Within r²SCAN+rVV10, the reaction F* + BF2* → BF3 (ligand's removal by a reducing agent's fragment; following BF3 → BF2* + F*; the grafted B is bonded to three Ta of the surface) on bare Ta(110) surface (lateral cell area of 1.23 nm²) is found to have a ZPE correction to E_a of 0.02 eV and a ΔZPE of reaction (to separated products) of 0.06 eV.
Within r²SCAN+rVV10, the reaction O-Co(iPr-amd)* + NH3 → O-Co(NH2)* + HiPr-amd (co-reactant's ligand exchange; following O-H* + Co(iPr-amd)2 → O-Co(iPr-amd)* + HiPr-amd; the grafted Co is bonded to one O and one OH of the surface; iPr-amd = N,N'-diisopropylacetamidinato) on α-cristobalite SiO2(101) with 4.9 single silanols per nm² (1.63 nm² cell) (remark: the reference surface isn't in its lowest form; the reference surface relaxed to a lower form) is found to have a zero-point vibrational contribution to the activation energy out of the adsorbed precursor state of -0.14 eV, a zero-point vibrational energy (ZPVE) correction to the TS energy, relative to the separated reactants of -0.02 eV, a ZPE correction to the adsorption energy of the unreacted adsorbed state of 0.13 eV and a zero-point correction to ΔE_rxn, from the separated reactants to the separated products of 0.06 eV.